Simulation summary

Formula  Symmetry  Case  Method  Remark  Result
amorphous In-Ga-Zn oxide (In:Ga:Zn = 1:4:1)  -  O atom (neighbours Ga at 1.82 Å (which has 4 O), Ga at 1.85 Å (4 O)), defect-free, quenched sample 6, 1 eV broadening, energy scale calibrated to ZnO's measured peak  r2SCAN with a full core hole  not checked against measurements; a learned potential made the glass  peak cross-section of the O K-edge absorption (1st of 2 peaks) 1.32 Mb; peak cross-section of the O K-edge absorption (2nd of 2 peaks) 0.50 Mb
hexagonal V2AlC  P6_3/mmc, hexagonal  oxygen trapped by the vanadium vacancy, oxygen with 3 Al and 1 V in its coordination shell  PBEsol on rescaled r2SCAN geometries  not checked against measurements  binding energy of interstitial O to the vacancy (positive if they attract, without zero-point energy) 0.38 eV; binding energy of interstitial O to the vacancy (positive if they attract, with zero-point energy from r2SCAN) 0.37 eV